Crystal, Symmetry, Functional, V/N [A^3/atom]
Sc8PtIn23, P4/mmm, r2SCAN, 22.1
ScHf6N, C2/c, r²SCAN+rVV10, 19.9
YGa3N4, Cm, r2SCAN, 13.0
antiperovskite La3InC, -, r²SCAN+rVV10, 28.6